Simulation summary

With HSE, we obtain for a K substitutional on Al in ordered In0.25Al0.75P in P-43m (chemically ordered alloy) (remark: this charge state isn't settled) a d_NN(K–P) at q = +1 of 2.91 Å, an off-center displacement of K (charge state +1) of 0.65 Å, a d_NN(K–P) at q = 0 of 2.86 Å, an off-center displacement of K (charge state 0) of 0.64 Å, a d_NN(K–P) at q = -1 of 2.79 Å and an off-center displacement of K (charge state -1) of 0.53 Å.